Calculated properties

With r2SCAN meta-GGA, we obtain for AlGaO₃(010) surface (space group Pna2₁, no. 33) an ionization potential of 7.42 eV. With r2SCAN+rVV10, we obtain for Y₃PrS₆(100) surface (space group P2₁/m, no. 11) a surface energy of 0.99 J/m². Calculations on BiLaO₃ (space group R3c, no. 161) with a learned potential, harmonic, on a structure that the potential relaxed and DFT didn't yield a lowest optical phonon at Γ (negative if imaginary) by a learned potential of 88 cm⁻¹, a highest phonon at Γ without the LO shift by a learned potential of 568 cm⁻¹, a lowest phonon among the waves that double the cell (negative if imaginary) by a learned potential of 33 cm⁻¹, a most imaginary phonon (negative, or 0 if there is none) by a learned potential of 0 cm⁻¹, a top of the phonon spectrum by a learned potential of 586 cm⁻¹ and a mean phonon frequency by a learned potential of 258 cm⁻¹. Calculations on Ba2TiSi2O8 (space group P4bm) with r2SCAN+U (remark: without LO-TO splitting) yield a highest zone-center phonon frequency of 1036 cm⁻¹. Calculations on zinc-blende CdTe (space group F-43m) with HSEsol yield a formation energy of -0.54 eV per atom. Experimentally, CdTe (F-43m) has a formation enthalpy of -24.3 kcal/mol, or -0.5269 eV/atom (298 K). With r2SCAN meta-GGA, we obtain for L12 Pd₃Co a volume of 14.2 Å³ per atom. Calculations on BeZnSi2P4 (space group I-4) with strained cells' stresses (r2SCAN) yield a longitudinal modulus, as AMSET was given it of 186 GPa. With r2SCAN meta-GGA, we obtain for BiY₃Se₂ (space group P-3m1, no. 164) a resistivity at 300 K of 57.5 μΩ cm.